Calculated properties

PET-MAD-S 1.6+D3(BJ) (machine-learned potential) run on CdZn6Se7 [R3m], neutral Se vacancy (site 4 of 7), 42-atom cell, from the pure elements finished: energy of formation = 3.9 eV
DFT (PBEsol) run on Ba₂MgAl₃Ge₄ [P4̄m2, tetragonal], neutral V(Al) (4-fold site), 30-atom cell, from the pure elements finished: energy of formation = -0.1 eV
DFT-LDA run on Ca₅Al₄ [C2/m, monoclinic], Cd(Al) (next to 1 Al), 1 in 16 finished: ΔE_sub = -0.2 eV
DFT (PBEsol) run on beta-BiNbO₄, Be(Bi) (6-fold site), 1 in 4 finished: cell length a = 5.359 Å, unit cell dimension b = 7.607 Å, unit cell dimension c = 7.859 Å, ⟨d⟩ from the doped site to its 6 NNs = 2.296 Å, change in average atomic volume = -2.628 %
MACE-MPA-0 (machine-learned potential) run on Pd₆Ag₂B [Fm3̄m, cubic], neutral V(Ag), 36-atom cell, from the pure elements finished: energy of formation = 1.5 eV
HSE06 hybrid DFT run on Au2Ag2SnBi [I4mm], (100) surface, 4.1 Å film finished: E_vac − EF = 3.6 eV
mBEEF run on ZrNi₂In₅ (100) surface [I4/mmm, tetragonal], 10.8 Å film (remark: doubtful: it includes the strain energy of another functional's geometry) finished: γ_surf = 1.0 J m⁻²
HSE06 hybrid DFT run on Rb₂OsF₂Cl₄ [C2/m, monoclinic], neutral V(Cl), 36-atom cell, from the pure elements (remark: doubtful: it includes the strain energy of another functional's geometry) finished: energy of formation = 2.8 eV
DFT (PBEsol) run on Ge₂AlTaO₆, 2D form finished: E_vac − E_CBM = 3.1 eV
HSE06 hybrid DFT run on Na₃TaS₄ [I4̄2m, tetragonal], vanadium dopant on a tantalum site, 1 in 5 finished: computed largest eigenvalue gap in the neighborhood of the Fermi level = 3.079 eV, computed occupied-unoccupied gap = 3.079 eV
DFT (PBEsol) run on Sc₄Rh₂CoZn [R3̄m, rhombohedral], Ir(Rh), 1 in 8 finished: ΔE_sub = -0.2 eV
r2SCAN meta-GGA run on RbAgI₂ (100) surface [I4̄m2, tetragonal], 6.7 Å film (remark: doubtful: the cell's symmetry or starting geometry may have kept it from a lower structure) finished: valence band maximum below the vacuum level = 4.8 eV
optB88-vdW run on NiTe [R3m], (11-20) surface, 15.5 Å film finished: E_vac − EF = 4.7 eV
r2SCAN meta-GGA run on CaSc4Ga5 [P4/mmm], (101) surface, 9.9 Å film finished: E_vac − EF = 3.5 eV
DFT (PBEsol) run on ordered Sn₀.₄Si₀.₂Ge₀.₄ [P1, triclinic], neutral V(Si) (next to 3 Ge and 1 Sn), 30-atom cell finished: average outward displacement of the defect's nearest neighbors = -0.423 Å, maximum atomic displacement in the host lattice = 1.904 Å
HSE06 hybrid DFT run on RhPd₃Te₆ [R3, rhombohedral], Se(Te) (site 2 of 2), 1 in 18 finished: density of states N(E) averaged over approximately EF ± 0.4 eV = 0.438 states/eV per atom
AM05 run on PbSnS₂ [P1̄, triclinic], Ga(Sn), 1 in 8 (remark: doubtful: it includes the strain energy of another functional's geometry) finished: ΔE_sub = 0.4 eV
r²SCAN+rVV10 run on Mo₉NiSi₆ [C2, monoclinic] finished: density of states N(E) averaged over approximately EF ± 0.4 eV = 0.568 states/eV per atom
DFT (PBEsol) run on NiCu [I41/amd], (001) surface, 15.7 Å film finished: E_vac − EF = 5.0 eV
r2SCAN meta-GGA run on Pd₂GeO₆, F(O) (next to 2 Ge and 1 Pd) in a sheet, 1 in 30 finished: valence band maximum below the vacuum level = 7.4 eV
HSE06 hybrid DFT run on PtNiCu6 [C2/m], (010) surface, 9.1 Å film (remark: doubtful: it includes the strain energy of another functional's geometry) finished: γ_surf = 1.6 J m⁻²
r²SCAN+rVV10 run on Ni₅Al₃ [Pbam, orthorhombic] finished: average volume per atom = 11 Å3/atom
r2SCAN meta-GGA run on TiCoPdGa [I4̄m2, tetragonal], Zn(Ga), 1 in 8 finished: ΔE_sub = 0.4 eV
r²SCAN+SOC run on Ti2W2C3 [C2/m], (110) surface, 8.7 Å film finished: E_vac − EF = 3.3 eV